First-principles data

PBEsol on r2SCAN+rVV10 geometries gives a TiO2/SiO2 superlattice (rutile phase, (001) stacking) (period: 2 + 2 cation planes, stress: 0, space group: P-421m, axes: ideal rutile, a ≤ b) (remark: not checked against measurements) a ⟨Z*_aa⟩ of Ti of 6.11 e, a bb component of the Born effective charge tensor averaged over Ti sites of 6.11 e, a ⟨Z*_cc⟩ of Ti of 6.16 e, a ⟨Z*_aa⟩ of Si of 4.04 e, a bb component of the Born effective charge tensor averaged over Si sites of 4.04 e and a ⟨Z*_cc⟩ of Si of 5.13 e.

r2SCAN+rVV10 gives one Ru adatom on free-standing monolayer 1H-MoS2 with one Mo replaced by Nb (relaxed adsorbed position, 81 atoms per periodic cell of the sheet) an absolute HOMO level on the vacuum scale, atom side of -5.61 eV and a lowest unoccupied level relative to vacuum on the atom side of -4.56 eV.

r2SCAN + SOC gives Rh5B4 (P63/mmc) (relaxed using the r2SCAN functional) a Fermi velocity averaged over the Fermi surface of 4.09 ×10⁵ m/s.

DFT-r2SCAN predicts that Mo_i in monoclinic gallia (remark: the spin is unsure; a lower state may be missing) has a m_loc(Mo), q = +4, PAW-sphere projection of 1.72 Bohr magnetons, a m_loc(Mo), q = +3, PAW-sphere projection of 2.42 Bohr magnetons and a m_loc(Mo), q = +2, PAW-sphere projection of 1.73 Bohr magnetons.

DFT-PBEsol gives an ordered alloy with Sc on 1 of 4 Al sites in AlN (P63mc) (wurtzite structure, neutral Al3ScN4 cell of symmetry P3m1, Sc fills whole (0001) planes, in tension along [0001], other stresses relaxed) a true tensile stress σ at ε = 15% of 33.8 GPa, a true tensile stress σ at ε = 17.5% of 34.3 GPa, a true tensile stress σ at ε = 18.8% of 33.6 GPa and a true tensile stress σ at ε = 20% of 31.5 GPa.

transition-state theory on r2SCAN+rVV10 gives a single carbon adatom on a bare TiC(100) surface (remark: this method missed its lab check on barriers) a hopping rate per path in the easiest direction at 25 °C of 4.5e-09 s⁻¹, a hopping rate per path in the easiest direction at 100 °C of 0.00010 s⁻¹, a hopping rate per path in the easiest direction at 250 °C of 10 s⁻¹ and a hopping rate per path in the easiest direction at 400 °C of 6300 s⁻¹.

ωB97M-V//r2SCAN+rVV10 gives the reaction Al* + 3 F* + 3 Ga(NMe2)3(g) → Al vacancy + Al(NMe2)3(g) + 3 GaF(NMe2)2(g) at a top Al atom (originally bonded to 5 F) on amorphous-phase AlF3 (cell area 1.39 nm²) (remark: r2SCAN+rVV10 missed its lab check on which materials etch; one site of one small amorphous model) a net reaction energy per atom removed of 5.19 eV.

ωB97X-D3(BJ) predicts that the transition state of the gas-phase ligand exchange Rh(acac)(cod) + SiH2Cl2 → Rh(cod)Cl + SiH2ClOC(CH3)(CHC(CH3)(O)) (singlet path; acac: acetylacetonate, cod: 1,5-cyclooctadiene) has a length of the breaking Rh–O bond of 2.13 Å, a Mayer bond order of the breaking Rh–O bond of 0.31, a length of the breaking Si–Cl bond of 2.29 Å, a Mayer bond order of the breaking Si–Cl bond of 0.73, a length of the forming Rh–Cl bond of 2.45 Å and a Mayer bond order between the bond-forming Rh and Cl atoms of 0.49.

transition-state theory on HSE06-D3(BJ)//r2SCAN+rVV10 gives bis(ethylcyclopentadienyl)ruthenium adsorbed on a full inhibitor layer of HCOOH (bound by HCOOH + OH* → CHO2* + H2O; 4.1 per nm²), less one molecule per cell, on amorphous SiO2 with 4.1 OH per nm² (1.45 nm² cell) (remark: not checked against measurements; one patch of a glass that a learned potential made; the slab has a lower form; with estimated vibrations) an activation energy for molecular desorption from the Arrhenius equation at 250 °C of 0.79 eV, a 150 °C rate constant for desorption as the intact molecule, as log10(k/s⁻¹) of 8.8, a 250 °C rate constant for desorption as the intact molecule, as log10(k/s⁻¹) of 10.6 and a 350 °C rate constant for desorption as the intact molecule, as log10(k/s⁻¹) of 11.9.

optB88-vdW//r2SCAN+rVV10 gives the reaction [C4H9S]* + HfCp2Me2 → Me* + [C4H9S]Hf(C5H5)2Me (HfCp2Me2 = bis(cyclopentadienyl)dimethylhafnium) at a full inhibitor layer of butanethiol (bound by BuSH + OH* → C4H9S* + H2O; 3.3 per nm²) on non-crystalline HfO2 with 6.7 surface OH groups per square nanometer (supercell area of 1.19 nm²) (remark: not checked against measurements; one patch of a glass that a learned potential made; the separated products may be too high) a reaction energy between isolated reactants and isolated products of 0.46 eV.

ωB97X-D3(BJ) gives gaseous ZrCpF⁻ (quartet, anion of: (cyclopentadienyl)fluorozirconium) (remark: a ground state's spin is unsure) a ZPE of 2.286 eV.

LAK ΔSCF on r2SCAN geometries gives an O atom (neighbours In at 2.06 Å (which has 5 O), In at 2.10 Å (5 O), In at 2.13 Å (6 O); 2.87 Å from the defect) at an O vacancy holding one H (charge -1; as H on metal; the missing O was bonded to 3 In and 1 Ga; nearest metals In at 1.8 Å, In at 2.4 Å, Ga at 2.6 Å, In at 3.5 Å and In at 3.6 Å) in amorphous In-Ga-Zn oxide (In:Ga:Zn = 2:1:1) (remark: not checked against measurements; a learned potential made the glass; it may ionize in a larger cell; metals trap two of the electrons, and in HSE06 such forms are almost never as stable as charge +1; includes a lasting rearrangement of the glass; without the cell's charged background, about 0.2 eV higher per unit of positive charge) an O 1s core-level shift (CLS) from the mean O binding energy in the pristine film of -0.46 eV.

r2SCAN ΔSCF on r2SCAN+rVV10 geometries gives a surface Ru atom (bonded to 6 Al and 4 Ru, and to Cl and Mo of the adsorbate; 0.3 Å above the adsorbate-free surface's top heavy atom) beside reacted MoO2Cl2 (split into Cl2MoO (on Al and Ru) and O (on Al and Ru)) on clean RuAl(110) surface (surface coverage 1.00 nm⁻²) (remark: its lab check passed, but had no case like this; other products may be lower) a ΔBE(Ru 3d5/2) vs. the substrate peak of 0.50 eV, a Ru 3d5/2 BE shift from the substrate line (initial-state part only) of 0.57 eV and a final-state relaxation term in BE(Ru 3d5/2) − BE(substrate Ru 3d5/2) of -0.07 eV.

scalar-relativistic PBE0 gives an isolated pair of neutral Rh atoms (lowest electronic state found, head-on collision, by centre-of-mass energy) (remark: not checked against measurements) a minimum approach distance at an energy of 1000 eV of 0.692 Å and a minimum approach distance at an energy of 3000 eV of 0.4943 Å.

CCSD(T)//ωB97X-D3(BJ) predicts that the gas-phase dissociative electron attachment e⁻ + CH3OO → OCH3 + O⁻ (parent molecule: methylperoxyl radical) (remark: not checked against measurements) has an E_th (thermochemical, 0 K) of 1.14 eV.

RPBE//r2SCAN+rVV10 gives the etch step *NbOF + *F → NbOF2(g) (the Nb is an adatom, and takes F from the terrace) on (110) surface of niobium carrying 3.3 F per nm² on the terrace (cell area 1.23 nm²) (remark: not checked against measurements; the open-shell product is less sure) a ΔE to the separated products of 2.94 eV.

r2SCAN-D4/SMD//B3LYP-D4 with 12 explicit outer waters predicts that the aqueous half-reaction [WO(OH)2(H2O)3]²⁺ + e⁻ ⇌ [WO(OH)2(H2O)3]⁺ (remark: the method's mean absolute error on like measurements is 0.30 V) has a standard redox potential (vs. SHE) of -0.37 V.

PBEsol + Boltzmann transport with a constant mean free path predicts that Mg2BaLi2Si2 (R-3m) (relaxed using the r2SCAN functional) (remark: the same calculation in r2SCAN missed its lab check; it has a gap, or nearly one, in some functional, so may be no metal) has an ordinary R_H (B ∥ a, B → 0, 295 K) of -30.5 ×10⁻¹⁰ m³/C, a low-field ordinary Hall coeff. (295 K, B ∥ c, n-type negative) of 20.9 ×10⁻¹⁰ m³/C and an ordinary R_H at 295 K (low-field limit, directional average, negative if electron-like) of -13.4 ×10⁻¹⁰ m³/C.

DFT-r2SCAN gives Be,O-codoped wurtzite AlN with 4.17% of the cation sites occupied by Be and 4.17% of the anion sites by O (zero external stress, random alloy modelled by one Al46Be2N46O2 SQS) a stiffened longitudinal acoustic velocity along c of 11.19 km/s.

DFT-HSE06 predicts that O-vacancy defect near the interface of an amorphous SiO2 film on amorphous InGaZnO4 (model #2) (0.4 Å into the amorphous SiO2 from interface 1, total charge +1, reaction: H in the O vacancy → the vacancy + H on a nearby anion) (remark: one path at one site in one model; an end point may not be fully relaxed; may include a change elsewhere in the stack; more than one step, with one saddle converged; the products have a lower arrangement; not checked against measurements) has a backward barrier of 0.21 eV.

DFT-r2SCAN gives an H atom (of a hydroxyl; nearest O at 1.001 and 1.71 Å; its O has Ga at 1.96 Å (which has 4 O), In at 2.27 Å (6 O), In at 2.30 Å (6 O)) at interstitial H (charge +1; as a hydroxyl; nearest metals Zn at 2.4 Å, In at 2.6 Å, Ga at 2.6 Å, In at 2.8 Å and In at 3.1 Å) in amorphous phase of In-Ga-Zn-O with 5:1:3 cation stoichiometry (remark: such values missed their lab check, which had only other elements; a learned potential made the glass) a quadrupolar coupling C_Q(²H) of 0.190 MHz and a quadrupolar asymmetry parameter η_Q of 0.08.

DFT-HSE06 predicts that wurtzite ZnO with aluminum substituted on 12.5% of cation sites and a compensating cation-vacancy concentration of 6.25% of cation sites (zero external stress, random alloy modelled by one Zn39Al6O48 SQS) (remark: not checked against measurements) has a thickness coupling coefficient kt² of 8.0 %.

DFT-r2SCAN predicts that a vacancy of Zr next to interstitial H in monoclinic ZrO2 (P21/c) (charge -3, C1 symmetry, atom: the defect's H, with 1 O as neighbours) (remark: the structure may be metastable in r2SCAN) has a d(H···O) to the closest acceptor that O–H points towards of 1.83 Å, an O···O distance to the nearest acceptor that the O–H bond points toward of 2.75 Å and a donor–hydrogen–acceptor angle for O–H and the nearest acceptor it faces (O) of 153 deg.

DFT-HSE06 gives a vacancy of In in bixbyite In2O3 (Ia-3) (charge 0, spin 1/2, on the In site with 6 O at a mean 2.19 Å, about C2 symmetry, nucleus: In with 6 O at 2.07 to 2.28 Å, 4.43 Å from the atom with the most spin, mean of 2 alike) (remark: the isotropic part lacks core polarization) an A(¹¹⁵In) principal value (smallest in magnitude) of -1.76 MHz, an intermediate-magnitude principal value of the ¹¹⁵In hyperfine tensor of -2.18 MHz and a principal ¹¹⁵In hyperfine coupling constant of largest magnitude of -2.28 MHz.

HISS predicts that F_O in amorphous Ga-Zn oxide (Ga:Zn = 1:2) (O site, pre-defect bonds 1.86/1.87 Å to Ga and 2.00 Å to Zn, E_F = E_C, vs. ½F2 and ½O2) (remark: a learned potential made the glass; not checked against measurements; one site in one model) has an E_form, charge state +1 of 0.23 eV.

LAK on r2SCAN geometries gives the 96 O atoms in amorphous In-Ga-Zn oxide (In:Ga:Zn = 1:3:2) (defect-free, quenched sample 3) (remark: such values missed their lab check; a learned potential made the glass) a mean absolute ¹⁷O NQCC (C_Q) over all O nuclei of 3.66 MHz, a ⟨abs(C_Q)⟩ of ¹⁷O over the 58 sites with 3 metal–O bonds each of 4.42 MHz and a ⟨abs(C_Q)⟩ of ¹⁷O over the 36 sites with 4 metal–O bonds each of 2.49 MHz.

TASK on r2SCAN geometries gives β-phase Ga2O3 (C2/m) at a doping level of 1.6×10²¹ cm⁻³ (Zr substituting for 4.17% of the Ga atoms) (neutral impurity under periodic boundary conditions, site surrounded by 6 O, site-symmetry group m (C_s), cell held at the undoped r2SCAN lattice, without spin-orbit coupling) (remark: not checked against measurements) a number of free electrons per dopant atom of 1.

harmonic transition-state theory on RPBE//rev-vdW-DF2 gives SiI2CH3(ads) → CH3(ads) + SiI2(ads) on C49-TiSi2(021) (Si termination, a < c < b) (remark: further bonds break past the saddle) a decadic logarithm of the forward rate coefficient in s⁻¹ at 200 °C of -5.7, a decadic logarithm of the forward rate coefficient in s⁻¹ at 300 °C of -2.4 and a decadic logarithm of the forward rate coefficient in s⁻¹ at 400 °C of -0.2.

r2SCAN-D4//ωB97X-D3(BJ) predicts that the electron-attachment-induced cleavage of vapor-phase SiHI2 into neutral SiI2 and the atomic hydrogen anion (remark: not checked against measurements) has an E_th (thermochemical, 0 K) of 1.60 eV.

rev-vdW-DF2 gives the reaction Sc(Me-amd)Cp2(g) + 3 Al(CH3)3(g) → Al3Sc(s) + 21/5 CpH(g) + 2 HCN(g) + 47/5 H2(g) (Me-amd: N,N'-dimethylacetamidinate) (remark: this method missed its lab check, putting depositions too far uphill) a ΔE_el for the reaction of 11.24 eV, a Δ_rG at 200 °C, p_i = 1 bar for every gas of 3.42 eV, a Δ_rG at 300 °C, p_i = 1 bar for every gas of 2.17 eV and a Δ_rG at 400 °C, p_i = 1 bar for every gas of 0.91 eV.

ωB97M-V/SMD//B3LYP-D4 gives aqueous Si-O bond rupture in the Si(OSiH3)2(NH2)-OSiH3 cluster model of Si oxynitride with F⁻ as the etching species (3 added explicit waters, c(etchant) = 1 mol/L, associative path instead of the lowest path located) (remark: this method missed its lab check) a maximum Gibbs energy rise from the reactants or any minimum to a later transition state at 25 °C of 84.4 kJ mol⁻¹.

DFT-r2SCAN gives β-palladium hydride (relaxed using the r2SCAN functional) (remark: the lattice has imaginary phonons at 295 K in one or more functionals) a Fermi velocity averaged over the Fermi surface of 8.34 ×10⁵ m/s.